Simulation summary

Crystal	Space group	Case	Functional	Remark	Kinetic barrier to dissociative adsorption of CH₄ gas with the r2SCAN meta-GGA [eV]	CH₄ dissociation TS energy (r2SCAN) [eV]
barium osmium boride (BaOsB)	P4/nmm	(001) facet	r²SCAN	on (001), next to Ba	1.236	1.24